When MoHfGe(100) (Pnma, No. 62) (thickness t = 10.4 Å) is calculated with DFT-PBEsol, the density of states within about 0.2 eV of the Fermi level is 0.595 states/eV per atom.
When ZnRuZr2(110) (P4/mmm, No. 123) (thickness t = 6.9 Å) is calculated with DFT-HSE06, the density of states within about 0.2 eV of the Fermi level is 0.537 states/eV per atom.
When Cr2Sr3O8(100) (C2, No. 5) (thickness t = 12.9 Å) is calculated with DFT (LDA), the density of states within about 0.2 eV of the Fermi level is 0.555 states/eV per atom, the spin polarisation near the Fermi level is 99.50 % and the largest spin moment on one atom is 1.114 μB.
We ran DFT (LDA) on a (11-20) film of BaAuGa2 (about 9 Å thick (on the ordered crystal's own axes), with Al for the outermost Ga) and found that its density of states within about 0.2 eV of the Fermi level is 0.564 states/eV per atom.
We ran DFT-r2SCAN on NiSc2As(010) (Amm2, No. 38) (thickness t = 5.5 Å) and found that its density of states within about 0.2 eV of the Fermi level is 0.996 states/eV per atom.
When a (110) film of BaSr2Zn (about 8 Å thick (on the ordered crystal's own axes), with Ca for the outermost Ba) is calculated with HSE12s+SOC (remark: doubtful), the density of states within about 0.2 eV of the Fermi level is 1.028 states/eV per atom.
When Ru4NbTi3 (P4/mmm, No. 123) is calculated with r2SCAN+rVV10, the density of states within about 0.2 eV of the Fermi level is 0.396 states/eV per atom.
We ran DFT-r2SCAN on Al4Ni3Ti(100) (I4/mmm, No. 139) (thickness t = 3.9 Å) and found that its density of states within about 0.2 eV of the Fermi level is 0.704 states/eV per atom, its spin polarisation near the Fermi level is 29.66 % and its largest spin moment on one atom is 0.979 μB.